First-principles data

SnGa2Se3 (space group R3m) was studied in r2SCAN+rVV10 with independent particles and HSE06's gap, where absorption reaches 1 per μm (remark: by direct transitions alone, 0.41 eV above the indirect gap), where its photon energy at which the absorption coefficient reaches 1 μm⁻¹ equals 1.85 eV.
Within r²SCAN, Al10Ga2InSb11As2 (space group C2) is found to have a computed energy band gap of 1.39 eV.